Relaxed structures from a DFT study of Al at the coincidence interface of Ru(0001) with TiN(001)

They can include metastable forms and reference structures, such as a clean host or a free molecule. Learned potentials proposed many of the starting structures, and made any amorphous part.

A periodic cell (AlN44Ru95Ti44), relaxed in r2SCAN with the first 38 atoms held:
184
Lattice="-2.7043 9.368 0 -10.8172 0 0 -0.429 -0.5017 21.4518" pbc="T T T"
Ti -2.168 0.465 18.149
N -4.201 0.799 18.135
Ti -6.295 1.341 18.107
N -8.354 1.766 18.148
Ti -3.885 2.95 18.144
N -5.932 3.42 18.097
Ti -7.97 3.885 18.119
Ti -5.561 5.494 18.135
N -7.658 6.037 18.132
Ti -9.691 6.379 18.146
N -5.207 7.596 18.126
Ti -7.274 8.098 18.121
N -9.36 8.602 18.129
N -10.891 -0.011 18.208
Ti -10.409 2.086 18.245
N -1.807 2.53 18.185
N -10.05 4.297 18.181
Ti -12.274 4.745 18.24
N -3.506 5.061 18.154
N -11.797 6.827 18.204
Ti -3.165 7.312 18.187
Ti -11.395 8.887 18.195
Ru -6.598 -0.209 20.249
Ru -7.976 2.171 20.239
Ru -5.228 7.061 20.241
Ru -3.906 0.036 20.282
Ru -2.406 2.287 20.295
Ru -9.383 4.516 20.277
Ru -3.836 4.66 20.254
Ru -7.951 6.779 20.281
Ru -1.024 -0.087 20.388
Ru -5.298 2.245 20.419
Ru -6.622 4.506 20.42
Ru -10.725 6.883 20.445
Ru -9.309 -0.116 20.604
Ru -13.286 6.917 20.571
Ru -10.657 2.24 20.667
Ru -11.979 4.565 20.661
Ru -4.787 1.168 0.98
Ru -2.075 1.171 1.02
Ru -3.431 3.523 1.034
Ru -7.495 5.829 1.01
Ru -4.787 5.886 1.006
Ru -8.831 8.169 0.999
Ru -6.144 8.226 0.951
Ru -7.46 1.162 1.063
Ru -8.818 3.526 1.118
Ru -6.148 3.497 1.051
Ru -10.173 5.869 1.15
Ru -3.453 8.199 1.06
Ru -10.211 1.179 1.203
Ru -11.58 3.511 1.202
Ru -2.114 5.857 1.154
Ru -11.549 8.21 1.186
Ru -6.122 0.379 3.166
Ru -3.423 0.379 3.161
Ru -0.748 0.374 3.232
Ru -7.481 2.722 3.182
Ru -4.775 2.724 3.172
Ru -2.1 2.707 3.207
Ru -8.835 5.072 3.202
Ru -6.122 5.075 3.172
Ru -3.448 5.063 3.201
Ru -10.186 7.42 3.22
Ru -7.473 7.421 3.153
Ru -4.793 7.415 3.169
Ru -8.84 0.394 3.252
Ru -10.192 2.738 3.264
Ru -11.548 5.084 3.264
Ru -12.912 7.416 3.261
Ru -7.483 1.153 5.317
Ru -4.759 1.151 5.273
Ru -8.848 3.518 5.339
Ru -6.124 3.498 5.298
Ru -3.394 3.526 5.335
Ru -7.492 5.849 5.269
Ru -4.74 5.871 5.323
Ru -8.838 8.193 5.299
Ru -6.1 8.203 5.311
Ru -10.197 1.164 5.391
Ru -2.053 1.168 5.383
Ru -11.549 3.508 5.376
Ru -10.188 5.859 5.375
Ru -2.087 5.852 5.386
Ru -11.554 8.201 5.389
Ru -3.422 8.197 5.392
Ru -4.722 2.701 7.344
Ru -6.101 5.093 7.32
Ru -7.462 7.406 7.327
Ru -6.126 0.386 7.367
Ru -7.511 2.697 7.365
Ru -8.844 5.053 7.438
Ru -3.389 0.379 7.471
Ru -2.071 2.708 7.548
Ru -10.164 2.759 7.535
Ru -11.519 5.082 7.52
Ru -10.212 7.425 7.487
Ru -4.776 7.394 7.534
Ru -8.826 0.42 7.562
Ru -0.7 0.354 7.596
Ru -3.444 5.043 7.551
Ru -12.884 7.403 7.582
Al -6.098 3.521 9.217
Ru -7.462 5.893 9.335
Ru -4.774 1.133 9.409
Ru -8.783 8.188 9.401
Ru -7.366 1.19 9.6
Ru -11.443 3.57 9.588
Ru -2.004 5.797 9.615
Ru -6.26 8.197 9.59
Ru -10.118 1.306 9.709
Ru -4.898 5.775 9.723
Ru -3.388 8.014 9.745
Ru -11.494 8.324 9.749
Ru -2.052 1.016 9.767
Ru -3.49 3.41 9.761
Ru -8.699 3.599 9.758
Ru -10.119 5.921 9.781
Ti -4.155 0.812 11.822
N -6.347 1.298 11.804
N -8.078 3.828 11.844
N -5.53 5.576 11.829
Ti -7.731 6.044 11.771
Ti -5.161 7.642 11.849
N -7.256 8.133 11.803
Ti -9.443 8.61 11.807
Ti -10.871 0.026 11.872
N -2.114 0.52 11.873
Ti -8.449 1.738 11.868
N -10.481 2.089 11.869
Ti -1.76 2.626 11.858
N -3.828 3.051 11.857
Ti -5.919 3.393 11.868
Ti -10.159 4.234 11.886
N -12.219 4.714 11.883
Ti -3.448 5.151 11.867
N -9.786 6.354 11.861
Ti -11.849 6.788 11.9
N -3.126 7.32 11.871
N -11.481 8.885 11.875
N -4.222 0.873 13.915
Ti -6.311 1.303 13.925
Ti -3.837 2.993 13.938
N -5.942 3.425 13.895
Ti -8.038 3.877 13.929
Ti -5.571 5.541 13.917
N -7.658 5.978 13.904
Ti -9.749 6.396 13.948
N -5.201 7.684 13.94
Ti -7.293 8.098 13.93
N -9.378 8.53 13.921
N -10.853 0.017 13.969
Ti -2.125 0.469 13.958
N -8.4 1.716 13.953
Ti -10.494 2.112 13.985
N -1.755 2.577 13.967
N -10.123 4.268 13.974
Ti -12.207 4.709 13.991
N -3.478 5.134 13.96
N -11.841 6.824 13.97
Ti -3.112 7.292 13.983
Ti -11.475 8.92 13.971
Ti -4.211 0.827 16.021
N -6.302 1.295 16.034
N -3.844 2.984 16.048
Ti -5.931 3.418 15.995
N -8.025 3.856 16.037
N -5.568 5.546 16.036
Ti -7.654 6.011 16.02
Ti -5.194 7.645 16.045
N -7.288 8.104 16.035
Ti -9.375 8.569 16.037
Ti -10.85 0.028 16.081
N -2.123 0.435 16.062
Ti -8.395 1.725 16.056
N -10.485 2.144 16.106
Ti -1.751 2.593 16.095
Ti -10.12 4.246 16.094
N -12.198 4.693 16.111
Ti -3.478 5.117 16.064
N -9.744 6.405 16.058
Ti -11.83 6.811 16.076
N -3.102 7.248 16.089
N -11.47 8.959 16.087

A periodic cell (AlN44Ru95Ti44), relaxed in r2SCAN with the first 38 atoms held:
184
Lattice="-2.7043 9.368 0 -10.8172 0 0 -0.429 -0.5017 21.4518" pbc="T T T"
Ti -2.168 0.465 18.149
N -4.201 0.799 18.135
Ti -6.295 1.341 18.107
N -8.354 1.766 18.148
Ti -3.885 2.95 18.144
N -5.932 3.42 18.097
Ti -7.97 3.885 18.119
Ti -5.561 5.494 18.135
N -7.658 6.037 18.132
Ti -9.691 6.379 18.146
N -5.207 7.596 18.126
Ti -7.274 8.098 18.121
N -9.36 8.602 18.129
N -10.891 -0.011 18.208
Ti -10.409 2.086 18.245
N -1.807 2.53 18.185
N -10.05 4.297 18.181
Ti -12.274 4.745 18.24
N -3.506 5.061 18.154
N -11.797 6.827 18.204
Ti -3.165 7.312 18.187
Ti -11.395 8.887 18.195
Ru -6.598 -0.209 20.249
Ru -7.976 2.171 20.239
Ru -5.228 7.061 20.241
Ru -3.906 0.036 20.282
Ru -2.406 2.287 20.295
Ru -9.383 4.516 20.277
Ru -3.836 4.66 20.254
Ru -7.951 6.779 20.281
Ru -1.024 -0.087 20.388
Ru -5.298 2.245 20.419
Ru -6.622 4.506 20.42
Ru -10.725 6.883 20.445
Ru -9.309 -0.116 20.604
Ru -13.286 6.917 20.571
Ru -10.657 2.24 20.667
Ru -11.979 4.565 20.661
Ru -4.794 1.174 0.984
Ru -2.083 1.175 1.024
Ru -6.157 3.497 1.035
Ru -3.441 3.529 1.035
Ru -7.499 5.833 1.025
Ru -4.795 5.891 1.008
Ru -8.837 8.175 0.995
Ru -6.15 8.23 0.952
Ru -7.47 1.169 1.066
Ru -8.825 3.53 1.119
Ru -10.181 5.877 1.146
Ru -3.462 8.203 1.061
Ru -10.219 1.182 1.204
Ru -11.59 3.513 1.198
Ru -2.12 5.863 1.151
Ru -11.557 8.215 1.188
Ru -6.136 0.394 3.16
Ru -3.441 0.395 3.165
Ru -0.763 0.386 3.235
Ru -7.495 2.731 3.187
Ru -4.785 2.733 3.174
Ru -2.119 2.719 3.213
Ru -8.846 5.085 3.194
Ru -6.135 5.085 3.173
Ru -3.462 5.072 3.188
Ru -10.203 7.43 3.223
Ru -7.487 7.428 3.154
Ru -4.805 7.426 3.185
Ru -8.852 0.407 3.255
Ru -10.208 2.746 3.26
Ru -11.567 5.092 3.257
Ru -12.929 7.43 3.261
Ru -7.51 1.185 5.333
Ru -4.775 1.177 5.29
Ru -8.859 3.514 5.333
Ru -6.144 3.507 5.275
Ru -10.226 5.885 5.346
Ru -7.501 5.862 5.295
Ru -4.769 5.887 5.319
Ru -8.864 8.209 5.28
Ru -6.115 8.22 5.302
Ru -10.225 1.18 5.391
Ru -2.078 1.184 5.388
Ru -11.571 3.522 5.373
Ru -3.415 3.54 5.365
Ru -2.103 5.873 5.379
Ru -11.57 8.218 5.395
Ru -3.457 8.211 5.393
Ru -6.106 5.079 7.332
Ru -7.493 7.449 7.312
Ru -6.148 0.394 7.353
Ru -7.527 2.748 7.401
Ru -4.756 2.744 7.381
Ru -8.901 5.065 7.369
Ru -3.425 0.391 7.497
Ru -10.192 2.779 7.545
Ru -11.538 5.12 7.519
Ru -3.459 5.087 7.524
Ru -10.226 7.437 7.485
Ru -8.872 0.438 7.551
Ru -0.738 0.376 7.603
Ru -2.082 2.721 7.551
Ru -12.915 7.43 7.573
Ru -4.827 7.41 7.568
Al -7.519 5.867 9.216
Ru -6.115 3.49 9.335
Ru -4.854 1.218 9.423
Ru -8.831 8.262 9.393
Ru -7.4 1.216 9.55
Ru -11.48 3.624 9.594
Ru -1.992 5.869 9.601
Ru -6.294 8.192 9.632
Ru -10.172 1.358 9.734
Ru -8.732 3.593 9.734
Ru -3.441 8.038 9.739
Ru -2.098 1.029 9.762
Ru -3.469 3.442 9.76
Ru -5.016 5.804 9.771
Ru -10.154 5.973 9.778
Ru -11.535 8.325 9.77
Ti -4.148 0.793 11.811
N -6.324 1.278 11.808
N -3.798 3.042 11.849
Ti -5.848 3.369 11.779
N -8.055 3.818 11.83
N -7.235 8.109 11.796
Ti -9.433 8.585 11.814
Ti -10.856 0.007 11.875
N -2.104 0.511 11.878
Ti -8.427 1.74 11.853
N -10.462 2.072 11.87
Ti -1.74 2.612 11.866
Ti -10.142 4.237 11.886
N -12.186 4.688 11.896
Ti -3.431 5.158 11.85
N -5.513 5.565 11.851
Ti -7.67 5.983 11.867
N -9.759 6.345 11.866
Ti -11.821 6.767 11.897
N -3.107 7.305 11.862
Ti -5.146 7.647 11.867
N -11.469 8.876 11.874
N -4.208 0.863 13.914
Ti -6.298 1.298 13.929
N -8.386 1.707 13.946
Ti -3.825 2.991 13.939
N -5.93 3.414 13.898
Ti -8.013 3.847 13.921
Ti -5.546 5.518 13.928
N -7.645 5.966 13.9
Ti -9.743 6.389 13.948
N -5.188 7.677 13.948
Ti -7.281 8.094 13.921
N -9.364 8.519 13.92
N -10.842 0.008 13.968
Ti -2.115 0.467 13.961
Ti -10.48 2.105 13.982
N -1.741 2.568 13.969
N -10.105 4.257 13.973
Ti -12.198 4.691 13.992
N -3.46 5.125 13.956
N -11.828 6.815 13.973
Ti -3.097 7.281 13.982
Ti -11.461 8.919 13.966
Ti -4.205 0.825 16.022
N -6.296 1.292 16.034
N -3.84 2.98 16.047
Ti -5.924 3.407 16.01
N -8.017 3.848 16.037
N -5.56 5.538 16.038
Ti -7.648 6.004 16.003
Ti -5.188 7.646 16.045
N -7.282 8.102 16.034
Ti -9.37 8.565 16.035
Ti -10.842 0.021 16.08
N -2.116 0.431 16.063
Ti -8.389 1.725 16.056
N -10.478 2.14 16.105
Ti -1.744 2.587 16.094
Ti -10.113 4.244 16.092
N -12.191 4.689 16.111
Ti -3.474 5.114 16.066
N -9.739 6.401 16.059
Ti -11.825 6.804 16.08
N -3.096 7.244 16.089
N -11.463 8.955 16.085

A periodic cell (AlN44Ru95Ti44), relaxed in r2SCAN with the first 38 atoms held:
184
Lattice="-2.7043 9.368 0 -10.8172 0 0 -0.429 -0.5017 21.4518" pbc="T T T"
Ti -2.168 0.465 18.149
N -4.201 0.799 18.135
Ti -6.295 1.341 18.107
N -8.354 1.766 18.148
Ti -3.885 2.95 18.144
N -5.932 3.42 18.097
Ti -7.97 3.885 18.119
Ti -5.561 5.494 18.135
N -7.658 6.037 18.132
Ti -9.691 6.379 18.146
N -5.207 7.596 18.126
Ti -7.274 8.098 18.121
N -9.36 8.602 18.129
N -10.891 -0.011 18.208
Ti -10.409 2.086 18.245
N -1.807 2.53 18.185
N -10.05 4.297 18.181
Ti -12.274 4.745 18.24
N -3.506 5.061 18.154
N -11.797 6.827 18.204
Ti -3.165 7.312 18.187
Ti -11.395 8.887 18.195
Ru -6.598 -0.209 20.249
Ru -7.976 2.171 20.239
Ru -5.228 7.061 20.241
Ru -3.906 0.036 20.282
Ru -2.406 2.287 20.295
Ru -9.383 4.516 20.277
Ru -3.836 4.66 20.254
Ru -7.951 6.779 20.281
Ru -1.024 -0.087 20.388
Ru -5.298 2.245 20.419
Ru -6.622 4.506 20.42
Ru -10.725 6.883 20.445
Ru -9.309 -0.116 20.604
Ru -13.286 6.917 20.571
Ru -10.657 2.24 20.667
Ru -11.979 4.565 20.661
Ru -4.79 1.172 0.986
Ru -2.081 1.172 1.023
Ru -6.155 3.496 1.037
Ru -3.438 3.526 1.034
Ru -7.497 5.829 1.012
Ru -4.793 5.889 1.002
Ru -8.833 8.17 0.999
Ru -6.148 8.226 0.954
Ru -7.464 1.164 1.064
Ru -8.82 3.526 1.116
Ru -10.173 5.872 1.142
Ru -3.46 8.202 1.057
Ru -10.216 1.179 1.198
Ru -11.588 3.51 1.196
Ru -2.116 5.858 1.156
Ru -11.55 8.213 1.182
Ru -8.843 0.404 3.247
Ru -6.126 0.383 3.162
Ru -3.435 0.388 3.17
Ru -0.759 0.384 3.223
Ru -7.486 2.726 3.18
Ru -4.784 2.726 3.174
Ru -2.112 2.713 3.211
Ru -8.834 5.077 3.19
Ru -6.129 5.079 3.172
Ru -3.462 5.07 3.19
Ru -12.925 7.424 3.246
Ru -10.19 7.426 3.217
Ru -7.479 7.422 3.16
Ru -4.801 7.42 3.177
Ru -10.194 2.741 3.254
Ru -11.556 5.084 3.252
Ru -7.498 1.167 5.328
Ru -4.768 1.168 5.295
Ru -8.853 3.515 5.346
Ru -6.137 3.509 5.289
Ru -3.415 3.516 5.341
Ru -7.493 5.846 5.285
Ru -10.192 5.873 5.338
Ru -4.776 5.884 5.326
Ru -8.853 8.187 5.304
Ru -6.111 8.21 5.32
Ru -10.212 1.166 5.382
Ru -2.07 1.173 5.385
Ru -11.565 3.497 5.351
Ru -2.095 5.866 5.38
Ru -11.546 8.21 5.359
Ru -3.447 8.206 5.378
Ru -7.474 7.414 7.345
Ru -6.14 0.382 7.357
Ru -7.517 2.717 7.393
Ru -4.75 2.727 7.395
Ru -11.524 5.081 7.441
Ru -8.884 5.068 7.431
Ru -6.114 5.082 7.361
Ru -3.411 0.386 7.496
Ru -2.086 2.715 7.54
Ru -10.187 2.753 7.51
Ru -3.469 5.052 7.462
Ru -12.904 7.443 7.486
Ru -10.238 7.422 7.494
Ru -8.858 0.415 7.558
Ru -0.721 0.351 7.599
Ru -4.781 7.414 7.555
Ru -6.141 3.504 9.333
Ru -7.489 5.857 9.332
Ru -4.834 1.183 9.428
Al -2.052 5.764 9.438
Ru -8.816 8.217 9.39
Ru -11.483 3.56 9.545
Ru -7.4 1.192 9.559
Ru -6.269 8.168 9.618
Ru -10.159 1.328 9.721
Ru -8.767 3.588 9.726
Ru -4.957 5.786 9.72
Ru -2.053 1.021 9.771
Ru -3.465 3.415 9.761
Ru -10.12 5.929 9.764
Ru -3.361 7.941 9.789
Ru -11.476 8.342 9.763
Ti -4.143 0.803 11.816
N -6.333 1.286 11.803
Ti -5.841 3.408 11.758
N -8.087 3.822 11.82
N -5.511 5.576 11.83
Ti -7.722 6.027 11.773
N -7.235 8.127 11.801
Ti -9.441 8.592 11.807
Ti -10.857 0.019 11.869
N -2.1 0.523 11.875
Ti -8.434 1.756 11.858
N -10.471 2.082 11.873
Ti -1.75 2.645 11.857
N -3.804 3.054 11.854
Ti -10.182 4.251 11.877
Ti -3.419 5.167 11.902
N -9.779 6.353 11.853
Ti -11.863 6.767 11.92
N -3.108 7.306 11.895
Ti -5.145 7.636 11.858
N -11.472 8.882 11.874
N -12.215 4.718 11.992
N -4.212 0.87 13.913
Ti -6.303 1.313 13.918
N -8.39 1.716 13.945
Ti -3.835 2.988 13.946
N -5.936 3.424 13.892
Ti -8.021 3.869 13.912
Ti -5.572 5.526 13.923
N -7.652 5.975 13.901
N -5.192 7.683 13.944
Ti -7.286 8.097 13.924
N -9.37 8.529 13.919
N -10.845 0.016 13.968
Ti -2.117 0.473 13.957
Ti -10.482 2.108 13.983
N -1.747 2.574 13.973
N -10.111 4.264 13.974
Ti -12.197 4.702 14.019
N -3.476 5.131 13.974
Ti -9.736 6.395 13.951
N -11.829 6.827 13.98
Ti -3.103 7.295 13.996
Ti -11.461 8.927 13.961
Ti -4.208 0.829 16.02
N -6.298 1.296 16.03
N -3.843 2.982 16.049
Ti -5.93 3.414 16.011
N -8.019 3.855 16.033
N -5.567 5.542 16.038
Ti -7.65 6.005 16.017
Ti -5.193 7.648 16.046
N -7.285 8.102 16.033
Ti -9.368 8.569 16.035
Ti -10.845 0.025 16.083
N -2.119 0.434 16.062
Ti -8.389 1.731 16.053
N -10.479 2.143 16.107
Ti -1.743 2.589 16.1
Ti -10.115 4.245 16.098
N -12.192 4.691 16.133
Ti -3.478 5.117 16.065
N -9.74 6.405 16.059
Ti -11.825 6.809 16.078
N -3.1 7.249 16.095
N -11.464 8.96 16.084

A periodic cell (AlN44Ru95Ti44), relaxed in r2SCAN with the first 38 atoms held:
184
Lattice="-2.7043 9.368 0 -10.8172 0 0 -0.429 -0.5017 21.4518" pbc="T T T"
Ti -2.168 0.465 18.149
N -4.201 0.799 18.135
Ti -6.295 1.341 18.107
N -8.354 1.766 18.148
Ti -3.885 2.95 18.144
N -5.932 3.42 18.097
Ti -7.97 3.885 18.119
Ti -5.561 5.494 18.135
N -7.658 6.037 18.132
Ti -9.691 6.379 18.146
N -5.207 7.596 18.126
Ti -7.274 8.098 18.121
N -9.36 8.602 18.129
N -10.891 -0.011 18.208
Ti -10.409 2.086 18.245
N -1.807 2.53 18.185
N -10.05 4.297 18.181
Ti -12.274 4.745 18.24
N -3.506 5.061 18.154
N -11.797 6.827 18.204
Ti -3.165 7.312 18.187
Ti -11.395 8.887 18.195
Ru -6.598 -0.209 20.249
Ru -7.976 2.171 20.239
Ru -5.228 7.061 20.241
Ru -3.906 0.036 20.282
Ru -2.406 2.287 20.295
Ru -9.383 4.516 20.277
Ru -3.836 4.66 20.254
Ru -7.951 6.779 20.281
Ru -1.024 -0.087 20.388
Ru -5.298 2.245 20.419
Ru -6.622 4.506 20.42
Ru -10.725 6.883 20.445
Ru -9.309 -0.116 20.604
Ru -13.286 6.917 20.571
Ru -10.657 2.24 20.667
Ru -11.979 4.565 20.661
Ru -6.159 8.233 0.947
Ru -4.798 1.175 0.985
Ru -2.092 1.177 1.021
Ru -6.162 3.5 1.037
Ru -3.448 3.53 1.037
Ru -7.506 5.833 1.007
Ru -4.801 5.892 1.006
Ru -8.839 8.176 0.998
Ru -7.472 1.171 1.065
Ru -8.829 3.534 1.118
Ru -10.182 5.877 1.143
Ru -2.13 5.861 1.14
Ru -3.464 8.207 1.063
Ru -10.222 1.186 1.197
Ru -11.597 3.514 1.191
Ru -11.559 8.217 1.179
Ru -8.857 0.413 3.247
Ru -6.141 0.396 3.164
Ru -3.451 0.399 3.173
Ru -0.775 0.395 3.224
Ru -7.501 2.735 3.183
Ru -4.798 2.74 3.18
Ru -2.13 2.728 3.201
Ru -11.567 5.094 3.246
Ru -8.851 5.088 3.192
Ru -6.145 5.087 3.173
Ru -3.475 5.078 3.189
Ru -12.938 7.431 3.241
Ru -10.202 7.435 3.206
Ru -7.496 7.431 3.154
Ru -4.822 7.434 3.164
Ru -10.212 2.758 3.254
Ru -7.526 1.183 5.332
Ru -4.786 1.186 5.299
Ru -8.877 3.532 5.349
Ru -6.156 3.52 5.292
Ru -7.517 5.869 5.285
Ru -4.786 5.881 5.319
Ru -2.118 5.862 5.346
Ru -8.87 8.205 5.295
Ru -6.154 8.233 5.303
Ru -10.219 1.194 5.361
Ru -2.107 1.19 5.375
Ru -11.586 3.525 5.364
Ru -3.438 3.539 5.363
Ru -10.227 5.883 5.354
Ru -11.576 8.231 5.353
Ru -3.465 8.222 5.379
Ru -6.129 5.099 7.346
Ru -6.167 0.405 7.358
Ru -7.544 2.744 7.394
Ru -4.784 2.752 7.416
Ru -8.903 5.084 7.419
Ru -7.513 7.438 7.352
Ru -3.437 0.402 7.521
Ru -0.76 0.423 7.499
Ru -2.111 2.718 7.54
Ru -10.222 2.787 7.544
Ru -11.565 5.116 7.486
Ru -3.472 5.094 7.512
Ru -12.914 7.439 7.465
Ru -10.274 7.446 7.47
Ru -4.855 7.425 7.452
Ru -8.895 0.44 7.55
Ru -6.18 3.565 9.347
Ru -7.498 5.862 9.326
Ru -8.885 8.237 9.379
Ru -7.443 1.243 9.529
Ru -4.867 1.18 9.453
Ru -2.067 5.865 9.546
Al -3.467 8.081 9.494
Ru -11.529 3.637 9.585
Ru -10.183 1.372 9.738
Ru -8.776 3.594 9.728
Ru -4.898 5.812 9.738
Ru -6.377 8.181 9.663
Ru -2.072 0.946 9.815
Ru -3.481 3.457 9.756
Ru -10.212 5.957 9.769
Ru -11.578 8.327 9.766
Ti -7.673 6.046 11.742
Ti -4.135 0.793 11.827
N -6.308 1.281 11.801
Ti -8.431 1.727 11.849
Ti -5.832 3.354 11.764
N -8.074 3.804 11.818
N -5.493 5.58 11.828
N -7.212 8.113 11.805
Ti -9.438 8.583 11.801
Ti -10.837 -0.036 11.918
N -2.085 0.488 11.899
N -10.461 2.057 11.875
Ti -1.738 2.594 11.861
N -3.789 3.041 11.852
Ti -10.151 4.242 11.884
N -12.182 4.67 11.932
Ti -3.408 5.173 11.864
N -9.764 6.343 11.853
Ti -11.859 6.768 11.892
Ti -5.099 7.658 11.885
N -11.468 8.873 11.869
N -3.089 7.284 12.008
N -4.202 0.859 13.919
Ti -6.296 1.301 13.926
N -8.381 1.705 13.944
Ti -3.822 2.99 13.943
N -5.925 3.416 13.89
Ti -8.007 3.865 13.899
Ti -5.558 5.512 13.912
N -7.64 5.966 13.897
Ti -9.727 6.383 13.943
Ti -7.28 8.083 13.927
N -9.36 8.518 13.917
N -10.831 0.008 13.987
Ti -2.107 0.463 13.967
Ti -10.47 2.103 13.98
N -1.736 2.561 13.972
N -10.1 4.254 13.973
Ti -12.186 4.68 14.004
N -3.458 5.117 13.971
N -11.816 6.807 13.982
Ti -3.09 7.27 14.025
N -5.184 7.673 13.959
Ti -11.445 8.911 13.978
Ti -4.207 0.826 16.023
N -6.293 1.291 16.032
N -3.839 2.978 16.049
Ti -5.924 3.41 16.01
N -8.013 3.85 16.03
N -5.561 5.537 16.035
Ti -7.642 5.998 16.021
N -7.28 8.097 16.034
Ti -9.364 8.561 16.035
Ti -10.834 0.021 16.087
N -2.114 0.43 16.066
Ti -8.383 1.726 16.054
N -10.473 2.14 16.106
Ti -1.74 2.585 16.1
Ti -10.106 4.244 16.095
N -12.187 4.686 16.119
Ti -3.473 5.111 16.074
N -9.733 6.399 16.057
Ti -11.82 6.798 16.089
N -3.091 7.239 16.119
Ti -5.192 7.642 16.052
N -11.458 8.955 16.087

A periodic cell (AlN44Ru95Ti44), relaxed in r2SCAN with the first 38 atoms held:
184
Lattice="-2.7043 9.368 0 -10.8172 0 0 -0.429 -0.5017 21.4518" pbc="T T T"
Ti -2.168 0.465 18.149
N -4.201 0.799 18.135
Ti -6.295 1.341 18.107
N -8.354 1.766 18.148
Ti -3.885 2.95 18.144
N -5.932 3.42 18.097
Ti -7.97 3.885 18.119
Ti -5.561 5.494 18.135
N -7.658 6.037 18.132
Ti -9.691 6.379 18.146
N -5.207 7.596 18.126
Ti -7.274 8.098 18.121
N -9.36 8.602 18.129
N -10.891 -0.011 18.208
Ti -10.409 2.086 18.245
N -1.807 2.53 18.185
N -10.05 4.297 18.181
Ti -12.274 4.745 18.24
N -3.506 5.061 18.154
N -11.797 6.827 18.204
Ti -3.165 7.312 18.187
Ti -11.395 8.887 18.195
Ru -6.598 -0.209 20.249
Ru -7.976 2.171 20.239
Ru -5.228 7.061 20.241
Ru -3.906 0.036 20.282
Ru -2.406 2.287 20.295
Ru -9.383 4.516 20.277
Ru -3.836 4.66 20.254
Ru -7.951 6.779 20.281
Ru -1.024 -0.087 20.388
Ru -5.298 2.245 20.419
Ru -6.622 4.506 20.42
Ru -10.725 6.883 20.445
Ru -9.309 -0.116 20.604
Ru -13.286 6.917 20.571
Ru -10.657 2.24 20.667
Ru -11.979 4.565 20.661
Ru -4.794 1.173 0.983
Ru -2.081 1.175 1.016
Ru -6.156 3.5 1.039
Ru -3.44 3.53 1.032
Ru -7.501 5.831 1.013
Ru -4.795 5.889 1.01
Ru -8.834 8.174 0.997
Ru -6.151 8.23 0.955
Ru -7.465 1.167 1.061
Ru -8.822 3.53 1.117
Ru -10.176 5.877 1.142
Ru -2.121 5.862 1.147
Ru -3.459 8.206 1.058
Ru -10.217 1.182 1.202
Ru -11.586 3.515 1.205
Ru -11.554 8.216 1.183
Ru -8.846 0.405 3.248
Ru -6.132 0.389 3.16
Ru -3.443 0.392 3.162
Ru -0.761 0.387 3.234
Ru -7.488 2.73 3.18
Ru -4.788 2.733 3.172
Ru -2.118 2.72 3.208
Ru -8.842 5.085 3.198
Ru -6.134 5.085 3.179
Ru -3.465 5.073 3.191
Ru -12.927 7.432 3.246
Ru -10.196 7.434 3.211
Ru -7.483 7.425 3.16
Ru -4.806 7.426 3.167
Ru -10.201 2.747 3.257
Ru -11.56 5.095 3.252
Ru -7.504 1.176 5.331
Ru -4.779 1.176 5.291
Ru -8.848 3.533 5.337
Ru -6.142 3.511 5.29
Ru -3.429 3.536 5.341
Ru -10.194 5.881 5.342
Ru -7.506 5.853 5.295
Ru -4.764 5.885 5.342
Ru -8.856 8.201 5.296
Ru -6.123 8.22 5.315
Ru -10.22 1.168 5.376
Ru -2.082 1.169 5.36
Ru -11.572 3.521 5.379
Ru -2.111 5.878 5.353
Ru -11.57 8.216 5.385
Ru -3.445 8.217 5.382
Ru -7.483 7.427 7.34
Ru -6.15 0.387 7.368
Ru -7.526 2.737 7.405
Ru -4.768 2.742 7.398
Ru -11.548 5.121 7.446
Ru -8.891 5.073 7.443
Ru -6.109 5.091 7.35
Ru -3.426 0.393 7.494
Ru -2.113 2.701 7.491
Ru -10.184 2.755 7.455
Ru -3.441 5.067 7.512
Ru -12.913 7.441 7.549
Ru -10.238 7.428 7.489
Ru -4.802 7.431 7.523
Ru -8.877 0.436 7.558
Ru -0.736 0.389 7.608
Ru -6.144 3.54 9.342
Ru -7.467 5.876 9.328
Ru -4.845 1.176 9.43
Al -11.549 3.586 9.438
Ru -8.825 8.196 9.401
Ru -7.423 1.234 9.55
Ru -2.041 5.86 9.551
Ru -6.299 8.202 9.624
Ru -10.206 1.375 9.743
Ru -8.686 3.606 9.731
Ru -4.878 5.807 9.711
Ru -3.396 8.067 9.725
Ru -2.116 1.013 9.768
Ru -3.484 3.452 9.758
Ru -10.135 5.954 9.762
Ru -11.554 8.324 9.762
Ti -4.143 0.803 11.822
N -6.327 1.282 11.804
Ti -5.838 3.366 11.773
N -8.072 3.815 11.823
N -5.492 5.573 11.821
Ti -7.739 5.992 11.754
N -7.233 8.119 11.794
Ti -9.439 8.6 11.805
Ti -10.854 0.015 11.878
N -2.103 0.511 11.881
Ti -8.434 1.741 11.855
N -10.474 2.081 11.886
Ti -1.736 2.618 11.913
N -3.797 3.041 11.853
Ti -10.177 4.205 11.915
Ti -3.401 5.146 11.855
N -9.775 6.336 11.853
Ti -11.824 6.74 11.894
N -3.108 7.308 11.871
Ti -5.14 7.628 11.854
N -11.476 8.871 11.872
N -12.185 4.666 11.997
N -4.21 0.862 13.917
Ti -6.302 1.301 13.927
N -8.387 1.708 13.945
Ti -3.835 2.992 13.949
N -5.93 3.418 13.894
Ti -8.005 3.865 13.915
Ti -5.561 5.523 13.908
N -7.645 5.967 13.895
N -5.191 7.674 13.94
Ti -7.284 8.081 13.915
N -9.367 8.52 13.916
N -10.842 0.007 13.971
Ti -2.119 0.451 13.959
Ti -10.476 2.103 13.999
N -1.749 2.56 13.988
N -10.101 4.256 13.984
Ti -12.2 4.703 14.021
N -3.466 5.127 13.964
Ti -9.733 6.389 13.952
N -11.829 6.815 13.973
Ti -3.1 7.283 13.984
Ti -11.462 8.907 13.965
Ti -4.209 0.822 16.021
N -6.296 1.293 16.033
Ti -5.927 3.412 16.009
N -8.016 3.851 16.034
N -5.563 5.539 16.033
Ti -7.646 6.004 16.019
Ti -5.192 7.64 16.045
N -7.283 8.098 16.03
Ti -9.368 8.565 16.033
Ti -10.841 0.021 16.082
N -2.119 0.428 16.064
Ti -8.389 1.722 16.055
N -10.477 2.137 16.114
Ti -1.744 2.586 16.095
N -3.843 2.98 16.051
Ti -10.112 4.242 16.092
N -12.191 4.689 16.133
Ti -3.476 5.118 16.071
N -9.738 6.401 16.059
Ti -11.825 6.806 16.083
N -3.098 7.243 16.091
N -11.463 8.956 16.085
